Simulation summary

Task: estimate the rev-vdW-DF2 result for CsICl₂ [R3̄m].
Answer: calculated Eg (direct) 2.33 eV

Q: What does HSE06 give for ThSe₂ [Pnma]?
A: The calculated E_gap is 1.13 eV.

Task: estimate the r²SCAN result for Cd₄YLa [Pmmm].
Answer: atomic volume 25.5 Å³ per atom

Q: What does r²SCAN give for ottemannite (Sn₂S₃)?
A: The formation energy from the elements is -0.49 eV atom⁻¹.
When it is measured, the formation enthalpy is -263.6 kJ/mol (orthorhombic, 298 K).

Task: estimate the r²SCAN result for Ni₂La [P6/mmm].
Answer: maximum local magnetic moment 0.42 μ_B, net magnetization 0.00 T, absolute value of the spin polarization at EF 0.0 % and lowest energy among non-FM spin configurations, referenced to FM -5.7 meV per magnetic atom

Task: estimate the r²SCAN+rVV10 result for YKI₃ [P6₃22].
Answer: net spin moment 0.00 μB/atom

Q: What does the Wannier-Mott model (on r²SCAN's masses and permittivity) give for chalcopyrite CuGaSe2 [I-42d]?
A: The Wannier-Mott exciton radius is 85.1 Å and the Eb (Wannier-Mott) is 0.009 eV.

Q: What does r²SCAN give for B32 TlNa?
A: The highest Γ-point phonon frequency without LO–TO splitting is 156 cm^-1, the min. optical phonon freq. is 70 cm^-1 and the ν(Na) for oscillation in unison with its own images is 132 cm^-1.

Task: estimate the r²SCAN+rVV10 result for BaBrCl [F4̄3m].
Answer: frequency of the softest optical mode at the Brillouin-zone center 113 cm^-1, highest zone-centre vibrational frequency including the LO shift 182 cm^-1 and mean infrared-active phonon frequency 115 cm^-1

Q: What does a learned potential, harmonic, on a structure that the potential relaxed and DFT didn't give for ordered Cs₀.₅RbK₀.₅Se [Cmcm] (element: Cs)?
A: The lowest Γ-point optical phonon frequency from a machine-learned potential (negative if imaginary) is -2 cm^-1, the highest zone-centre mode wavenumber from an ML force field neglecting LO/TO splitting is 184 cm^-1, the lowest cell-doubling zone-boundary phonon frequency (MLIP, imaginary modes shown as negative) is -20 cm^-1, the MLIP minimum phonon frequency ω_min (negative if imaginary, otherwise 0) is -20 cm^-1 and the maximum phonon frequency (machine-learning potential) is 194 cm^-1.

Q: What does HSE06 give for Cu2As3P [P-1]?
A: The calculated E_gap is 1.19 eV.

Task: estimate the HSE06 result for BaSrBiTaO6 [R3].
Answer: atomic volume 15.3 Å³ per atom